Computed values

formula & space group & system & method & remark & specific surface energy [J/m2] \\
\hline
triclinic Cs4ZnSe3 & P-1, no. 2 & (001) surface plane & r2SCAN+rVV10 & perhaps lowered by a distortion & 0.30 \\